CsNaHgSe2 (cesium sodium mercury selenide) (I-4m2) | PBEsol | computed E_g^dir: 0.522 eV
Ag2TeF6 (P-31m) | r2SCAN (remark: doubtful: it relaxed to a cell whose proportions differ from the given one's by over 8%) | computed E_g^dir: 2.942 eV
AcZn2PN4 (I-42m) | HSE06 | computed E_g^dir: 3.098 eV
LiNaO (lithium sodium oxide) (P4/nmm) | PBEsol | computed E_g^dir: 2.167 eV
La2SeF2Cl2 (R-3m), uniaxially strained by -1.2% along [1-100] | DD-r2SCANH+SOC | computed E_g^dir: 4.510 eV
Li2AgAsS4 (I-42m), under biaxial strain of +3% in the (100) plane | HSE06 | computed E_g^dir: 2.844 eV
SrAg2Se2 (P-3m1) | LDA | computed E_g^dir: 0.287 eV
TiIrBi intermetallic (F-43m) | AM05 | computed E_g^dir: 0.600 eV
rocksalt cadmium monoxide | HSE06 | computed E_g^dir: 2.228 eV [experimental value: smallest direct gap 2.28 eV]
InAlPAs (Cm) | evGW@r2SCAN | computed E_g^dir: 2.113 eV
Rb2AsOF5 (I4mm), under biaxial strain of -0.5% in the (110) plane | SCAN | computed E_g^dir: 4.058 eV
ordered RbLiSe0.5Te0.5 (P4mm) | TPSSh | computed E_g^dir: 3.147 eV